first transition state in the aqueous cleavage of the Sc-O bond of Sc(OH)2(H2O)-OSi(OH)3 (a cluster model of a silicate of Sc) by HCl, 3 further explicit waters, etchant at 1 mol/L, its parts already together, a path on which the metal first binds the new group; at this point: Sc-Cl forms | B3LYP-D4/C-PCM | Sc-O distance (bond to the leaving group) 1.978 Å | magnitude of the imaginary frequency 43 cm-1 | Sc-Cl distance (forming bond) 3.501 Å | angle between the forming bond and the bond to the leaving group 76 degrees